DFT results

compound; space group; case; theory; volume per atom [Å3/atom]
BaPbZr2O6; Amm2; +1.2% biaxial strain in the (001) plane; GGA-PBEsol; 14.8
Pb2NiN2; I4/mmm, tetragonal; under an applied pressure of 4 GPa; rev-vdW-DF2; 16.3
ThNi2Ge2; P4/nmm, tetragonal; -; r²SCAN; 16.6
TaMoS3Se; P3m1, trigonal; -; r2SCAN+D3(BJ); 19.3
Pt2In3Al; Cmmm; -3% biaxial strain in the (001) plane; GGA-PBEsol; 19.9
Mg4SeTe3; P3m1, trigonal; ε_biax = +1.5% in the (0001) plane; vdW-DF-cx; 32.7
LaCdGa; P-6m2, hexagonal; -; GGA-PBEsol; 24.3
TaNb4CN4; P-6m2; -; PET-OMAD-S (machine-learned potential); 10.8